DFT results

We ran r²SCAN on a neutral native Hf interstitial in HfSrO3 [#148] (30 atoms/cell) and found that its maximum atomic displacement in the host lattice is 0.621 Å.
When TaMo2MnRu2 [I4/mmm] is calculated with HSE (remark: doubtful: it includes the strain energy of another functional's geometry), the enthalpy of formation is 0.3 eV atom⁻¹.
When Al2InScCu4Se8 [#38] is calculated with PET-MAD-S 1.6 (machine-learned potential), the polycrystalline shear modulus in the Voigt-Reuss-Hill approximation is 20.04 GPa, the Young's modulus (Voigt–Reuss–Hill average) is 54.42 GPa, the Γ-point frequency of the computational cell's topmost phonon branch is 366.8 1/cm, the excess enthalpy over a mechanical mixture of I-42m Cu2ScAlSe4 and I-42m Cu2InAlSe4 is -0.325 meV atom⁻¹, the Poisson's ratio (Voigt–Reuss–Hill average) is 0.358 and the isotropic aggregate V_P is 4.265 km s⁻¹.
When Mg substituting for Sn (next to 4 Si) in Si2GeSn [P1] (1 in 8) is calculated with HSEsol, the calculated largest gap near E_F is 0.455 eV.
When Ru replacing Ir (site 3 of 4) in CoIrV2Ge2 [#6] (1 out of 8) is calculated with HSE, the calculated largest gap near E_F is 1.246 eV and the calculated electronic gap between occupied and empty levels is 0.000 eV.
We ran HSE on a (111) film of Mn3Sb (about 9 Å thick, with Ni for the outermost Mn) and found that its net magnetic moment μ is 1.7 μB/atom.
When ZnTa4C2P [#187] is calculated with mBEEF, the DOS near E_F (about ±0.4 eV) is 0.301 states/eV per atom.
When the Pt4RhTa5(101) surface [#123] (thickness t = 8.3 Å) is calculated with HSE (remark: doubtful: it includes the strain energy of another functional's geometry), the surface formation energy is 2.9 J/m2.